| Formula | Space group | Method | Result | lab value |
|---|---|---|---|---|
| SrCaPt2Cd | Pnma | r²SCAN | density 8.84 g/cm³; energy above competing phases 89 meV/atom; cohesive energy 4.03 eV/atom; states at Fermi level 0.34 per eV per atom | - |
| Y5Bi3O12 | Im-3m | r²SCAN | density 6.66 g/cm³; cohesive energy 5.93 eV/atom | - |
| indium bismuthide | P63/mmc | r²SCAN | density 9.07 g/cm³; cohesive energy 2.22 eV/atom; states at Fermi level 0.492 per eV per atom | - |
| LiMo2O6 | R3 | r²SCAN+rVV10 | density 4.89 g/cm³; energy above competing phases 38 meV/atom; cohesive energy 5.58 eV/atom; states at Fermi level 0.20 per eV per atom | - |
| SrCdZnSb2 | P3m1 | r²SCAN | density 5.80 g/cm³; cohesive energy 2.49 eV/atom | - |
| Ba4MgSnNb2O12 | R-3m | r²SCAN | density 6.43 g/cm³; energy above competing phases -6 meV/atom; cohesive energy 6.04 eV/atom | - |
| 3R-tantalum(IV) sulfide | - | optB86b-vdW | density 7.01 g/cm³; energy above competing phases -5 meV/atom; states at Fermi level 0.79 per eV per atom | TaS2 (hexagonal): density 6.86 g/cm³ (298 K) |
| LiTcO2 | R-3m | SCAN | density 6.57 g/cm³; states at Fermi level 0.22 per eV per atom | - |